Computed values

| formula | space group | system | functional | remark | result |
|---|---|---|---|---|---|
| 180-degree domain wall lying in (010) in ferroelectric Pca21 HfO2 | - | tetragonal pattern unchanged, polar layers kept in register, -3% biaxial strain in the plane normal to the polar axis | LDA on r2SCAN+rVV10 geometries | not checked against measurements; may be far too low, as this method favours a form midway through the step | Em of the whole wall for one step, with O retained in its cation tetrahedron 1.7 mJ/m² |
| bare MgO(100) | - | band of the umbrella of CH3 bonded to Mg and Si (one mode per cell) at the reacting site after the step SiMe3(NMe2) → SiMe3* + NMe2*, cell area 1.4 nm² | HSE06-D3(BJ) | not checked against measurements; the product may have lower forms | out-of-plane IR intensity per cell 3.1 km/mol |
| protonolysis reaction NbI5 + (CH3)2NNH2 → Nb(CH3N(CH3)NH)I4 + HI in the gas phase | - | - | ωB97X-D3(BJ) | - | entropy of the singlet transition state relative to the separated reactants at 298 K and 1 bar -201.5 J/(mol K); zero-point energy correction to the activation enthalpy from separated reactants (singlet pathway) 3.1 kJ mol⁻¹ |
| InGaZnO4 | P2/m | Au on Ga's site, Ga and Zn ordered in rows, charge -1, spin 1/2, about Cs symmetry, nucleus: Au with 5 O at 2.07 to 2.35 Å, part of the defect and with the most spin | HSE06 | - | ∫(ρ↑ − ρ↓) dV over the atom's Voronoi cell 0.538 electrons; s-projected spin magnetization within the atom's PAW sphere 0.011 electrons; p-orbital spin population in the atom's PAW sphere -0.009 electrons; atomic d spin population ρd (PAW sphere) 0.522 electrons |